Task: estimate the SevenNet-0 (machine-learned potential) result for trigonal indium gallium aluminum arsenide (In₂GaAlAs₄) (space group P3m1).
Answer: volume 26.6 Å³/atom

Q: What does GW (G₀W₀@PBE) give for 4H-silicon carbide (space group P6₃mc) (+2% [0001] uniaxial strain)?
A: The calculated band gap is 2.91 eV.
As measured, unstrained SiC (4H, P63mc) has a band gap of 3.23 eV (indirect).

Task: estimate the GGA-PBE result for orthorhombic dysprosium ruthenium silicide (DyRuSi) (space group Pnma) (fixed DyCoSi cell).
Answer: net spin moment 1.65 Bohr magnetons per atom

Q: What does GGA-PBE give for ScGaAl2N4 (space group Cm) (+2.4% biaxial strain in the (010) plane, other dimensions held)?
A: The lowest zone-center optical phonon frequency (negative if imaginary) is 170.9 1/cm, the mean high-frequency relative permittivity is 5.697 and the directionally averaged long-wavelength refractive index is 2.387.